Relaxed structures from a DFT study of these cases:
- an O vacancy with 2 N in place of 2 O beside it near the interface of amorphous SiO2 on β-Ga2O3(-201)
- an O vacancy near the interface of amorphous SiO2 on β-Ga2O3(-201)

They can include metastable forms and reference structures, such as a clean host or a free molecule. Learned potentials proposed many of the starting structures, and made any amorphous part.

A periodic cell (Ga60N2O153Si33, charge +4), relaxed in r2SCAN:
248
Lattice="10.5862 0 0 0.3246 10.5813 0 0 0 27.0751" pbc="T T T"
Ga 8.03 0.586 0.346
Ga 4.112 6.824 0.376
Ga 10.325 2.87 0.568
Ga 1.802 4.754 0.665
O 9.804 1.107 0.838
O 3.543 5.151 0.931
O 5.855 7.159 0.914
O 8.083 9.393 0.881
O 9.014 6.508 1.003
O 2.073 0.358 1.227
O 1.451 3.047 1.176
Ga 6.404 8.84 1.247
O 10.789 8.875 1.241
O 6.972 1.642 1.386
O 3.045 8.008 1.381
O 4.146 2.389 1.499
O 9.123 3.839 1.525
O 6.332 4.479 1.479
O 5.157 10.111 1.462
O 0.872 5.978 1.659
Ga 9.069 8.465 2.244
Ga 0.189 0.081 2.25
Ga 5.365 1.182 2.304
Ga 7.511 3.221 2.268
Ga 4.578 4.109 2.256
Ga 6.641 6.133 2.338
Ga 2.479 2.082 2.428
Ga 1.468 7.567 2.406
Ga 3.548 9.614 2.372
Ga 9.735 5.445 2.483
O 7.247 7.994 2.957
O 9.572 10.045 3.246
O 0.827 1.5 3.345
O 1.743 9.324 3.309
O 3.545 0.749 3.435
O 5.818 2.885 3.417
O 3.035 3.647 3.446
O 8.007 5.298 3.419
O 5.131 5.677 3.398
O 10.085 7.282 3.376
O 6.394 0.11 3.611
O 8.557 2.286 3.645
O 4.569 8.555 3.639
O 0.156 4.383 3.712
O 2.336 6.538 3.76
Ga 8.078 0.591 4.122
Ga 10.264 2.683 4.17
Ga 1.867 4.82 4.199
Ga 4.062 6.895 4.21
Ga 6.235 9.039 4.208
Ga 5.655 3.085 5.224
Ga 9.98 7.327 5.236
Ga 1.586 9.448 5.186
Ga 3.474 0.942 5.277
Ga 7.838 5.225 5.26
O 1.062 7.798 5.833
O 3.257 9.857 5.837
O 5.147 1.43 5.871
O 7.331 3.562 5.857
O 9.513 5.666 5.89
O 0.12 0.051 6.017
O 7.951 0.702 5.999
O 10.15 2.818 6.049
O 6.643 6.43 5.976
O 8.788 8.525 5.956
O 6.065 9.178 6.038
O 2.334 2.137 6.095
O 4.51 4.25 6.064
O 1.71 4.921 6.065
O 3.885 7.051 6.06
Ga 6.171 0.326 7.04
Ga 8.404 2.443 6.984
Ga 5.111 5.823 7.019
Ga 2.117 6.695 7.008
Ga 7.263 7.936 7.038
Ga 9.457 10.044 6.998
Ga 0.757 1.565 7.077
Ga 2.953 3.674 7.059
Ga 10.566 4.559 7.079
Ga 4.271 8.817 7.078
O 3.314 5.418 8.005
O 5.484 7.572 8.038
O 7.672 9.661 8.04
O 9.543 1.222 8.067
O 6.907 1.813 8.113
O 1.156 3.319 8.129
O 0.617 6.093 8.145
O 2.724 8.199 8.115
O 4.925 10.366 8.1
O 9.003 3.945 8.159
O 6.154 4.778 8.288
O 8.31 6.865 8.258
O 10.444 9 8.277
O 1.759 0.532 8.354
O 4.015 2.671 8.441
Ga 5.765 3.054 8.741
Ga 7.854 5.198 8.839
Ga 10 7.306 8.796
Ga 1.563 9.429 8.838
Ga 3.459 0.966 8.947
Ga 3.073 5.488 9.785
Ga 9.166 1.463 9.874
Ga 5.225 7.736 9.873
Ga 7.431 9.768 9.878
Ga 0.92 3.412 9.981
O 4.761 6 10.337
O 6.952 8.08 10.402
O 9.05 10.386 10.498
O 0.218 1.853 10.629
O 6.351 3.245 10.635
O 2.596 3.892 10.583
O 4.116 8.937 10.649
O 7.709 5.358 10.729
O 9.848 7.388 10.672
O 1.299 9.464 10.692
O 5.938 0.241 10.809
O 3.126 1.173 10.768
O 10.336 4.626 10.827
O 2.124 6.619 10.924
N 7.71 2.667 11.142
Ga 5.835 5.038 11.492
Ga 7.957 7.07 11.633
Ga 10.181 9.238 11.594
Ga 0.39 6.226 11.699
Ga 2.636 8.432 11.778
Ga 1.423 0.718 11.86
Ga 8.871 4.137 11.88
Ga 4.652 10.374 11.94
Ga 3.518 2.695 11.967
Ga 6.557 1.435 12.09
O 4.342 4.343 12.495
O 8.64 8.635 12.482
Ga 3.043 5.652 12.635
O 6.363 6.401 12.612
O 10.388 0.148 12.702
O 4.846 1.581 12.71
O 2.933 10.064 12.687
O 0.787 7.896 12.808
O 1.921 2.304 12.897
O 1.336 5.128 12.937
O 3.658 7.293 12.936
O 8.995 5.871 12.97
O 5.694 9.29 13.196
O 9.656 3.001 13.308
O 7.55 0.632 13.514
Ga 9.294 1.217 13.634
Ga 7.452 9.38 13.637
Ga 0.849 3.535 13.745
Ga 5.342 7.52 13.745
Si 8.533 6.524 14.511
O 7.392 7.717 14.54
Si 0.712 7.88 14.465
O 1.753 6.812 15.044
O 9.85 7.36 14.959
O 1.007 9.396 14.959
O 0.912 4.157 15.428
O 4.794 7.196 15.418
O 9.422 0.564 15.549
N 8.002 5.272 15.484
O 7.676 2.542 15.833
Si 1.605 5.502 16.007
Si 0.681 10.464 16.104
O 1.303 1.179 16.262
Si 7.268 4.053 16.313
O 3.173 5.209 16.273
O 5.668 4.154 16.363
Si 8.177 1.164 16.531
O 3.422 2.74 16.668
Si 4.802 7.966 16.793
O 6.991 0.149 16.875
O 3.88 9.329 16.874
Si 4.149 4.143 16.964
O 6.353 8.368 17.156
O 0.711 5.966 17.259
Si 2.198 1.978 17.396
O 0.514 9.672 17.466
O 8.972 1.591 17.856
O 7.863 4.043 18.011
O 4.193 7.106 18.042
Si 6.76 9.651 18.03
O 1.293 2.933 18.341
O 2.953 0.954 18.358
Si 3.795 10.022 18.356
O 4.293 4.516 18.541
O 9.068 6.247 18.716
Si 10.706 6.259 18.716
O 5.379 10.06 18.826
Si 8.431 2.663 18.922
O 6.376 6.121 18.868
Si 0.961 9.222 18.975
O 8.003 9.406 19.036
Si 7.771 5.427 19.121
Si 4.752 5.996 19.057
O 0.572 7.692 19.231
O 2.565 9.316 19.182
O 7.046 2.181 19.565
Si 0.671 3.512 19.732
O 0.668 5.121 19.708
O 9.69 3.042 19.807
O 10.526 10.118 19.877
Si 8.983 9.749 20.295
O 7.775 4.745 20.556
O 4.265 6.246 20.558
O 8.014 0.407 21.093
Si 6.854 1.513 21.06
O 1.409 3.063 21.07
O 5.37 0.912 21.192
O 9.097 8.507 21.32
O 3.233 10.315 21.738
Si 7.193 4.293 22.028
O 7.216 2.679 22.116
Si 4.33 5.665 22.078
Si 4.089 0.805 22.177
O 5.658 4.742 22.169
O 3.496 2.283 22.35
Si 2.3 3.35 22.395
O 2.985 4.816 22.393
O 0.867 8.786 22.573
Si 9.812 8.631 22.778
Si 2.137 9.777 22.864
O 8.189 4.956 23.093
O 4.502 6.895 23.106
O 1.173 0.564 23.418
O 9.23 9.986 23.473
O 4.673 0.362 23.621
O 9.313 7.327 23.596
O 1.364 3.126 23.727
O 3.081 9.174 24.03
Si 8.26 6.202 24.125
Si 0.825 1.76 24.413
O 6.749 6.676 24.372
Si 5.225 7.16 24.545
O 9.821 1.625 24.702
Si 4.392 9.9 24.679
Si 8.949 0.232 24.853
O 5.445 8.726 24.967
O 7.625 0.673 25.648
O 8.769 5.691 25.558
O 4.271 6.538 25.679
O 1.491 1.52 25.901
O 9.93 9.717 25.887
O 3.683 0.09 26.056
O 0.249 7.229 26.261
O 1.808 9.414 26.324
Si 2.194 0.249 26.651
O 0.197 4.612 26.674
Si 9.833 6.011 26.704
Si 0.379 8.782 26.652

A periodic cell (Ga60N2O153Si33, charge +3, net moment 1 μB), relaxed in r2SCAN:
248
Lattice="10.5862 0 0 0.3246 10.5813 0 0 0 27.0751" pbc="T T T"
Ga 8.049 0.567 0.344
Ga 4.133 6.825 0.341
Ga 10.334 2.866 0.586
Ga 1.809 4.75 0.656
O 9.828 1.095 0.828
O 3.557 5.151 0.889
O 5.863 7.148 0.928
O 8.101 9.373 0.878
O 9.013 6.495 1.005
O 2.087 0.32 1.236
O 1.468 3.039 1.165
O 10.801 8.858 1.244
Ga 6.43 8.818 1.279
O 6.997 1.614 1.386
O 6.35 4.471 1.438
O 3.08 7.988 1.396
O 4.147 2.362 1.46
O 9.146 3.831 1.547
O 5.181 10.084 1.496
O 0.895 5.954 1.678
Ga 0.212 0.077 2.246
Ga 7.511 3.219 2.226
Ga 4.611 4.07 2.174
Ga 9.092 8.45 2.245
Ga 5.364 1.186 2.271
Ga 6.647 6.086 2.328
Ga 2.521 2.087 2.417
Ga 1.508 7.535 2.401
Ga 3.57 9.595 2.389
Ga 9.753 5.441 2.484
O 7.264 7.991 2.969
O 9.585 10.046 3.236
O 0.84 1.507 3.33
O 1.769 9.294 3.304
O 5.841 2.853 3.378
O 8.028 5.315 3.435
O 5.162 5.628 3.435
O 10.112 7.279 3.387
O 3.54 0.727 3.451
O 3.078 3.641 3.469
O 6.396 0.115 3.635
O 8.556 2.299 3.65
O 0.172 4.388 3.737
O 4.581 8.544 3.688
O 2.36 6.535 3.792
Ga 8.089 0.601 4.099
Ga 10.266 2.684 4.154
Ga 1.892 4.806 4.191
Ga 4.099 6.863 4.21
Ga 6.259 9.037 4.217
Ga 5.704 3.05 5.136
Ga 10.021 7.302 5.241
Ga 1.65 9.385 5.163
Ga 3.486 0.942 5.275
Ga 7.847 5.228 5.268
O 0.17 0.003 5.935
O 5.157 1.434 5.888
O 7.333 3.564 5.88
O 9.531 5.655 5.895
O 1.096 7.774 5.874
O 3.285 9.854 5.872
O 7.992 0.701 5.996
O 6.672 6.432 6.024
O 8.822 8.504 5.965
O 2.339 2.138 6.095
O 10.163 2.802 6.055
O 1.756 4.901 6.087
O 3.929 6.992 6.078
O 6.105 9.178 6.064
O 4.684 4.074 6.358
Ga 9.507 10.024 6.92
Ga 6.211 0.323 7.048
Ga 0.779 1.516 6.974
Ga 8.431 2.437 7.044
Ga 2.151 6.648 7.031
Ga 10.546 4.563 7.112
Ga 5.147 5.888 7.108
Ga 7.317 7.94 7.079
Ga 4.339 8.832 7.076
Ga 2.85 3.67 7.168
O 9.666 1.125 8.001
O 6.84 1.894 8.039
Ga 5.569 3.177 7.984
O 8.997 3.958 8.141
O 3.316 5.421 8.102
O 5.531 7.609 8.074
O 2.823 8.152 8.106
O 7.715 9.709 8.074
O 4.938 10.383 8.136
O 1.132 3.337 8.186
O 0.611 6.104 8.152
O 8.34 6.873 8.287
O 10.494 9.018 8.286
O 1.734 0.514 8.386
O 6.141 4.846 8.407
O 3.901 2.662 8.466
Ga 1.678 9.325 8.809
Ga 7.868 5.191 8.905
Ga 10.018 7.322 8.851
Ga 3.463 0.963 9.021
Ga 10.141 0.654 9.696
Ga 3.077 5.594 9.919
Ga 5.308 7.797 9.908
Ga 7.477 9.926 9.917
Ga 0.966 3.465 10.053
O 4.755 6.109 10.43
O 7.005 8.213 10.438
O 1.112 9.788 10.554
O 9.098 10.445 10.586
O 0.395 1.876 10.723
O 2.657 3.956 10.673
O 7.886 5.454 10.72
O 2.024 6.897 10.737
O 9.909 7.436 10.723
O 4.138 8.961 10.674
O 3.165 1.188 10.846
O 5.973 0.363 10.895
O 10.421 4.624 11.005
O 6.141 3.614 11.206
Ga 8.021 7.121 11.611
Ga 0.537 6.251 11.723
Ga 10.197 9.225 11.689
N 7.224 3.138 11.848
Ga 5.475 5.262 11.871
Ga 2.779 8.292 11.852
Ga 4.617 10.437 11.946
Ga 1.478 0.742 11.967
Ga 8.812 4.334 12.02
Ga 3.492 2.832 12.113
Ga 6.45 1.469 12.301
O 8.662 8.663 12.542
O 6.425 6.546 12.67
O 2.901 9.965 12.679
O 10.423 0.155 12.789
O 4.72 1.593 12.845
O 0.815 7.936 12.845
O 1.916 2.323 13.017
O 4.208 4.432 12.964
O 1.469 5.194 13.024
O 8.993 5.977 13.048
O 3.761 7.191 12.999
O 5.703 9.402 13.229
O 9.636 3.031 13.301
O 7.559 0.664 13.587
Ga 9.298 1.261 13.623
Ga 0.785 3.604 13.707
Ga 7.485 9.423 13.675
Ga 3.09 5.714 13.805
Ga 5.444 7.658 13.836
Si 0.638 7.936 14.489
Si 8.461 6.558 14.605
O 7.36 7.834 14.635
O 9.811 7.421 15.035
O 1.018 9.412 15.01
O 1.693 6.819 15.062
O 0.717 4.187 15.438
O 4.682 7.254 15.426
N 7.976 5.3 15.511
O 9.363 0.531 15.565
O 7.625 2.523 15.796
O 3.122 5.117 15.818
Si 1.463 5.473 16.01
Si 0.587 10.453 16.149
O 5.601 4.053 16.249
Si 7.238 4.075 16.206
O 1.197 1.158 16.376
Si 8.106 1.163 16.51
O 3.244 2.756 16.601
Si 4.085 4.108 16.758
Si 4.726 8.032 16.806
O 6.918 0.152 16.881
O 3.832 9.412 16.88
O 6.274 8.385 17.193
O 0.832 5.965 17.372
Si 2.104 1.996 17.454
O 0.394 9.6 17.473
O 8.893 1.576 17.849
O 7.784 4.017 17.982
O 4.069 7.161 18.017
Si 6.701 9.675 18.052
O 4.069 4.605 18.299
O 2.943 1.029 18.409
O 1.214 2.961 18.4
Si 3.743 10.08 18.376
O 8.999 6.248 18.624
O 6.266 6.053 18.736
Si 10.63 6.265 18.757
Si 8.332 2.656 18.894
O 5.321 10.083 18.855
Si 7.69 5.415 19.023
Si 4.645 5.988 18.952
Si 0.888 9.22 18.983
O 7.942 9.426 19.061
O 2.49 9.361 19.155
O 0.503 7.692 19.281
O 6.955 2.17 19.554
O 9.575 3.019 19.813
Si 0.543 3.513 19.782
O 0.515 5.123 19.772
O 10.479 10.139 19.88
Si 8.938 9.772 20.31
O 7.702 4.811 20.497
O 4.205 6.153 20.475
O 8.007 0.447 21.1
Si 6.826 1.528 21.069
O 1.255 3.087 21.135
O 5.377 0.869 21.244
O 9.061 8.53 21.33
O 3.232 10.289 21.717
Si 7.172 4.335 21.983
Si 4.296 5.654 22.031
O 7.208 2.72 22.082
O 5.626 4.739 22.14
Si 4.043 0.826 22.162
O 3.453 2.312 22.159
Si 2.259 3.358 22.382
O 2.942 4.824 22.366
O 0.856 8.78 22.551
Si 9.8 8.645 22.782
Si 2.127 9.77 22.849
O 8.192 4.987 23.031
O 4.477 6.901 23.028
O 1.164 0.575 23.359
O 9.251 10.013 23.472
O 9.297 7.345 23.597
O 4.52 0.512 23.671
O 1.429 3.104 23.769
O 3.061 9.183 24.026
Si 8.245 6.204 24.108
O 6.723 6.638 24.325
Si 0.876 1.727 24.427
Si 5.219 7.196 24.463
O 9.876 1.617 24.744
O 5.515 8.779 24.736
Si 4.388 9.909 24.654
Si 8.976 0.235 24.87
O 8.762 5.686 25.535
O 7.653 0.681 25.649
O 4.269 6.658 25.634
O 1.589 1.445 25.875
O 9.946 9.695 25.88
O 4.059 10.537 26.113
O 0.239 7.207 26.26
O 1.821 9.362 26.334
Si 2.239 0.177 26.669
O 0.189 4.603 26.675
Si 9.814 5.995 26.701
Si 0.383 8.756 26.657

A periodic cell (Ga60N2O153Si33, charge +2), relaxed in r2SCAN:
248
Lattice="10.5862 0 0 0.3246 10.5813 0 0 0 27.0751" pbc="T T T"
Ga 8.05 0.606 0.389
Ga 4.147 6.851 0.361
Ga 10.335 2.887 0.625
Ga 1.82 4.769 0.681
O 9.844 1.108 0.841
O 3.572 5.171 0.878
O 5.886 7.184 0.918
O 8.112 9.404 0.905
O 9.003 6.494 1.015
O 1.491 3.038 1.134
O 2.108 0.327 1.243
Ga 6.437 8.852 1.314
O 10.801 8.873 1.268
O 7.008 1.646 1.44
O 3.094 8.012 1.419
O 4.176 2.389 1.494
O 6.359 4.483 1.463
O 5.198 10.124 1.532
O 9.149 3.845 1.583
O 0.901 5.981 1.688
Ga 4.624 4.099 2.225
Ga 0.224 0.098 2.274
Ga 5.378 1.226 2.345
Ga 7.51 3.253 2.303
Ga 6.663 6.112 2.323
Ga 9.095 8.495 2.29
Ga 2.536 2.115 2.423
Ga 1.521 7.556 2.426
Ga 3.587 9.621 2.418
Ga 9.76 5.464 2.504
O 7.272 8.014 2.986
O 0.855 1.54 3.329
O 1.775 9.323 3.324
O 9.594 10.083 3.269
O 3.052 3.684 3.436
O 8.032 5.329 3.447
O 5.155 5.69 3.396
O 10.113 7.303 3.404
O 3.551 0.754 3.476
O 5.848 2.891 3.47
O 6.417 0.125 3.664
O 8.582 2.316 3.679
O 0.187 4.412 3.748
O 4.593 8.567 3.706
O 2.366 6.562 3.814
Ga 8.093 0.635 4.152
Ga 10.287 2.709 4.181
Ga 1.905 4.833 4.229
Ga 4.107 6.885 4.24
Ga 6.268 9.053 4.25
Ga 1.658 9.418 5.191
Ga 3.521 0.953 5.306
Ga 5.69 3.106 5.269
Ga 7.865 5.242 5.285
Ga 10.026 7.333 5.264
O 0.182 0.049 5.949
O 5.182 1.444 5.92
O 7.368 3.583 5.904
O 9.546 5.682 5.911
O 1.101 7.804 5.893
O 3.298 9.871 5.892
O 7.987 0.748 6.045
O 6.684 6.454 6.017
O 8.822 8.549 5.963
O 2.394 2.161 6.133
O 10.187 2.829 6.072
O 4.535 4.263 6.12
O 1.753 4.925 6.109
O 3.933 7.043 6.098
O 6.105 9.202 6.087
Ga 9.513 10.063 6.934
Ga 0.809 1.569 7.006
Ga 2.169 6.663 7.046
Ga 6.204 0.381 7.113
Ga 8.425 2.481 7.09
Ga 10.599 4.574 7.106
Ga 5.152 5.827 7.069
Ga 7.304 7.971 7.082
Ga 4.352 8.823 7.09
Ga 2.994 3.695 7.152
O 9.685 1.153 8.018
O 3.333 5.428 8.115
O 5.54 7.584 8.079
O 2.825 8.168 8.13
O 7.708 9.721 8.09
O 6.913 1.879 8.181
O 1.185 3.334 8.18
O 9.047 3.991 8.164
O 0.631 6.12 8.167
O 4.948 10.383 8.164
O 6.192 4.801 8.323
O 8.362 6.92 8.27
O 10.504 9.047 8.283
O 1.768 0.535 8.377
O 4.047 2.681 8.502
Ga 7.892 5.246 8.848
Ga 10.041 7.348 8.843
Ga 1.687 9.362 8.81
Ga 5.782 3.111 8.892
Ga 3.475 0.993 9.008
Ga 10.081 0.665 9.72
Ga 3.065 5.582 9.932
Ga 5.293 7.756 9.909
Ga 7.433 9.929 9.93
Ga 0.936 3.461 10.03
O 4.754 6.067 10.434
O 6.977 8.211 10.456
O 1.088 9.802 10.548
O 9.067 10.415 10.598
O 0.373 1.875 10.725
O 2.625 3.938 10.662
O 7.789 5.461 10.678
O 9.886 7.424 10.711
O 4.122 8.924 10.678
O 3.147 1.182 10.835
O 6.055 3.49 10.81
O 2 6.871 10.751
O 5.932 0.371 10.902
O 10.372 4.614 10.972
Ga 7.992 7.101 11.611
N 7.228 3.081 11.713
Ga 5.614 5.093 11.743
Ga 0.49 6.225 11.718
Ga 10.178 9.201 11.68
Ga 1.454 0.719 11.95
Ga 8.726 4.255 11.918
Ga 2.766 8.263 11.855
Ga 4.609 10.409 11.942
Ga 3.462 2.788 12.085
Ga 6.411 1.544 12.302
O 8.648 8.639 12.543
O 6.397 6.452 12.644
O 2.878 9.947 12.664
O 10.398 0.134 12.783
O 0.787 7.918 12.829
O 4.676 1.556 12.856
O 4.264 4.368 12.869
O 1.884 2.301 13.009
O 1.456 5.156 12.999
O 8.975 5.936 13.003
O 3.721 7.169 13.023
O 5.664 9.339 13.21
O 9.58 3.015 13.271
O 7.506 0.65 13.573
Ga 9.24 1.245 13.558
Ga 7.44 9.406 13.639
Ga 0.73 3.577 13.671
Ga 3.121 5.61 13.694
Ga 5.432 7.578 13.801
Si 0.615 7.916 14.471
Si 8.444 6.527 14.557
O 7.333 7.793 14.588
O 1.664 6.811 15.047
O 9.782 7.399 15.005
O 0.996 9.393 14.994
O 0.69 4.166 15.404
O 4.712 7.218 15.43
O 9.338 0.51 15.549
N 7.973 5.284 15.498
O 3.114 5.083 15.735
O 7.609 2.504 15.781
Si 1.452 5.454 15.95
Si 0.56 10.439 16.123
O 5.587 4.028 16.22
Si 7.223 4.057 16.169
O 1.177 1.138 16.366
Si 8.093 1.146 16.491
O 3.219 2.749 16.587
Si 4.065 4.102 16.71
Si 4.745 8.021 16.786
O 6.9 0.148 16.886
O 3.854 9.406 16.854
O 6.288 8.373 17.198
O 0.854 5.912 17.347
Si 2.088 1.977 17.438
O 0.37 9.589 17.453
O 8.877 1.558 17.836
O 7.768 3.995 17.968
O 4.076 7.177 18.016
Si 6.697 9.669 18.054
O 4.044 4.618 18.247
O 2.942 1.012 18.384
O 1.199 2.926 18.402
Si 3.742 10.064 18.35
O 9 6.223 18.584
O 6.261 6.03 18.713
Si 10.633 6.235 18.713
Si 8.313 2.638 18.876
Si 4.639 5.981 18.923
O 5.312 10.07 18.856
Si 7.689 5.397 18.994
Si 0.881 9.197 18.95
O 2.482 9.345 19.12
O 7.935 9.427 19.071
O 0.499 7.666 19.238
O 6.94 2.157 19.555
O 9.554 3.003 19.799
Si 0.522 3.495 19.771
O 0.5 5.105 19.75
O 10.486 10.111 19.87
Si 8.945 9.77 20.309
O 7.706 4.819 20.482
O 4.208 6.129 20.453
O 8.039 0.461 21.094
Si 6.839 1.523 21.074
O 1.217 3.084 21.139
O 5.406 0.835 21.282
O 9.052 8.54 21.345
O 3.243 10.262 21.711
Si 7.182 4.34 21.969
Si 4.297 5.639 22.012
O 3.447 2.302 22.072
O 7.221 2.725 22.075
O 5.631 4.731 22.126
Si 4.038 0.817 22.152
O 2.944 4.806 22.341
Si 2.258 3.342 22.357
O 0.845 8.777 22.555
Si 9.789 8.659 22.798
Si 2.122 9.764 22.842
O 8.194 4.998 23.022
O 4.467 6.88 23.017
O 1.161 0.579 23.32
O 9.248 10.027 23.495
O 9.282 7.356 23.608
O 4.449 0.563 23.691
O 1.469 3.085 23.765
O 3.044 9.185 24.031
Si 8.241 6.205 24.115
O 6.712 6.623 24.328
Si 0.909 1.709 24.425
Si 5.217 7.21 24.443
O 5.535 8.803 24.621
Si 4.381 9.908 24.644
O 9.913 1.614 24.761
Si 8.993 0.247 24.9
O 8.763 5.685 25.538
O 4.272 6.737 25.641
O 7.678 0.713 25.682
O 1.654 1.403 25.845
O 9.958 9.698 25.893
O 4.088 10.465 26.136
O 0.224 7.215 26.274
O 1.826 9.344 26.357
Si 2.267 0.147 26.684
O 0.185 4.615 26.697
Si 9.805 5.997 26.717
Si 0.382 8.758 26.685
